Task: estimate the PET-MAD-S 1.6 (machine-learned potential) result for a neutral Ag monovacancy (V_Ag) (6-fold site) in Ag₇In₆ (R3̄m) (26-atom cell, Ag-rich).
Answer: defect formation energy 0.44 eV

Task: estimate the r2SCAN meta-GGA result for a neutral Pd monovacancy (V_Pd) in Ti₄Pd₄Zn (I4/mmm) (27-atom cell, from the pure elements).
Answer: defect formation energy 2.33 eV

Q: What does MS0 give for a neutral Sr vacancy in SrCuInS3 (Cmcm) (36-atom cell, from the pure elements) (remark: doubtful: it includes the strain energy of another functional's geometry)?
A: The defect formation energy is 5.25 eV.

Task: estimate the HSE06 hybrid DFT result for a neutral Rh monovacancy (V_Rh) (site 2 of 3) in La₂Rh₄AgAs₃ (P4̄m2) (30-atom cell, from the pure elements) (remark: doubtful: it includes the strain energy of another functional's geometry).
Answer: defect formation energy 2.00 eV

Task: estimate the HSE06 hybrid DFT result for a neutral Sn-on-In antisite (Sn_In) (next to 2 In and 10 Sn) in In₃Sn₅ (Pmmm) (32-atom cell, Sn-rich) (remark: doubtful: it includes the strain energy of another functional's geometry).
Answer: defect formation energy 0.53 eV

Task: estimate the optB88-vdW result for a neutral W monovacancy (V_W) (site 2 of 3) in Ta₂W₃S₉Se (R3m) (45-atom cell, from the pure elements) (remark: doubtful: it includes the strain energy of another functional's geometry).
Answer: defect formation energy 5.38 eV

Q: What does HSE06 hybrid DFT give for a neutral O monovacancy (V_O) (next to 2 Ti and 1 Zr) in ZrTi₂GeO₈ (C222) (72-atom cell, from the pure elements)?
A: The defect formation energy is 5.66 eV.

Q: What does HSE06 hybrid DFT give for a neutral Nb-on-Sn antisite (Nb_Sn) (site 1 of 2) in a sheet of NbSn₃S₈ (36-atom cell, from the pure elements) (remark: doubtful: it includes the strain energy of another functional's geometry)?
A: The defect formation energy is -2.44 eV.

Task: estimate the BEEF-vdW result for a neutral Mo vacancy (next to 5 S and 1 Se) in Mo2Re2S7Se (Pm) (24-atom cell, from the pure elements) (remark: doubtful: it includes the strain energy of another functional's geometry).
Answer: defect formation energy 3.90 eV

Q: What does r2SCAN meta-GGA give for a neutral P-on-Te antisite (site 2 of 2) in La4SnPTe2 (P2/m) (32-atom cell, from the pure elements)?
A: The defect formation energy is 0.37 eV.

Task: estimate the r2SCAN meta-GGA result for a neutral Sb-on-Ni antisite (Sb_Ni) in LaNiSb₂ (P4/nmm) (32-atom cell, from the pure elements).
Answer: defect formation energy 2.25 eV

Q: What does DFT-LDA give for a neutral In-on-P antisite (In_P) (site 1 of 7) in ordered In₀.₈₇₅Ga₀.₁₂₅P₀.₈₇₅Sb₀.₁₂₅ (Cm) (32-atom cell, from the pure elements) (remark: doubtful: it includes the strain energy of another functional's geometry)?
A: The defect formation energy is 1.75 eV.

Q: What does DFT (PBEsol) give for a neutral Ge vacancy (site 1 of 6) in Sn5Ge6Si5 (P3m1) (64-atom cell, from the pure elements)?
A: The defect formation energy is 3.05 eV.

Q: What does PET-MAD-S 1.6 (machine-learned potential) give for a neutral Sc monovacancy (V_Sc) (next to 1 Au, 3 S and 2 Se) in Sc₄AuSeS₂ (P2/m) (32-atom cell, from the pure elements)?
A: The defect formation energy is 1.66 eV.

Task: estimate the r2SCAN meta-GGA result for a neutral vanadium monovacancy (v_V) in CsVI₃ (P6₃/mmc) (30-atom cell, from the pure elements) (remark: not the ground state).
Answer: defect formation energy 1.68 eV

Task: estimate the r2SCAN+rVV10 result for a neutral Cu-on-Sn antisite (Cu_Sn) (site 1 of 2) in Ag₂Cu₃NiSn₂ (Pmm2) (32-atom cell, from the pure elements).
Answer: defect formation energy 0.57 eV

Q: What does r2SCAN+D3(BJ) give for neutral interstitial O (Oᵢ) in ordered Hf₀.₆Zr₀.₄S₁.₂Se₀.₈ (P3m1) (45-atom cell, from the pure elements) (remark: doubtful)?
A: The defect formation energy is -1.59 eV.

Q: What does PET-OMat-S (machine-learned potential) give for a neutral In monovacancy (V_In) (site 1 of 4) in ScIn₄GaN₆ (Cm) (36-atom cell, from the pure elements)?
A: The defect formation energy is 5.99 eV.

Q: What does GAM give for a neutral Ga-on-In antisite in InGa2AlP4 (I-4) (40-atom cell, from the pure elements) (remark: doubtful: it includes the strain energy of another functional's geometry)?
A: The defect formation energy is -0.69 eV.

Q: What does PET-OMAD-S (machine-learned potential) give for a neutral Pd-on-Sb antisite (Pd_Sb) in PdPtSb₂ (P3̄m1) (36-atom cell, from the pure elements)?
A: The defect formation energy is 1.22 eV.

Q: What does SCAN give for a neutral Mn-on-vanadium antisite (Mn_V) in VCr₂Mn₃ (P4/mmm) (24-atom cell, from the pure elements) (remark: doubtful: it includes the strain energy of another functional's geometry)?
A: The defect formation energy is -2.26 eV.

Q: What does r2SCAN meta-GGA give for a neutral N vacancy (site 6 of 6) in ScAlN2 (Pmm2) (48-atom cell, from the pure elements)?
A: The defect formation energy is 4.53 eV.

Task: estimate the r2SCAN meta-GGA result for neutral interstitial He (Heᵢ) in Y₈CP₃Se₃ (R3̄m) (30-atom cell, from the pure elements).
Answer: defect formation energy 0.82 eV

Task: estimate the r2SCAN+SOC result for neutral interstitial B (Bᵢ) in MgTi₂Rh₃ (P4/mmm) (24-atom cell, from the pure elements).
Answer: defect formation energy 1.54 eV

Task: estimate the r2SCAN meta-GGA result for a neutral Ga-on-Zn antisite (Ga_Zn) in ZnGa₂S₂Te₂ (P1) (35-atom cell, from the pure elements).
Answer: defect formation energy 1.47 eV

Q: What does r2SCAN meta-GGA give for a neutral Pd vacancy (6-fold site) in PdAgO2 (P2/m) (24-atom cell, from the pure elements)?
A: The defect formation energy is 4.44 eV.

Q: What does r2SCAN+rVV10 give for a neutral vanadium monovacancy (v_V) in Zr₂VPt (P4/mmm) (32-atom cell, from the pure elements) (remark: doubtful: the cells may be in different spin or electronic states, so their differences needn't come from the stated change)?
A: The defect formation energy is -0.42 eV.

Q: What does r2SCAN+rVV10 give for a neutral Ta monovacancy (V_Ta) in FeTa₂S₆ (C2/m) (27-atom cell, from the pure elements)?
A: The defect formation energy is 6.35 eV.

Task: estimate the DFT (PBEsol) result for a neutral Pt-on-Pd antisite in PtPdSi (P4/nmm) (24-atom cell, from the pure elements).
Answer: defect formation energy 0.19 eV

Q: What does TM give for a neutral Nb-on-Ta antisite (Nb_Ta) in ordered SrTa₀.₅Nb₀.₅O₃ (P4/mmm) (40-atom cell, from the pure elements) (remark: doubtful: it includes the strain energy of another functional's geometry)?
A: The defect formation energy is 0.04 eV.

Task: estimate the r2SCAN meta-GGA result for a neutral Co monovacancy (V_Co) in MnCo₂Al (P4/mmm) (32-atom cell, from the pure elements).
Answer: defect formation energy 1.95 eV

Q: What does DFT (PBEsol) give for a neutral Ru-on-Li antisite in LiCa2RuO6 (P21/c) (40-atom cell, from the pure elements) (remark: doubtful)?
A: The defect formation energy is -0.33 eV.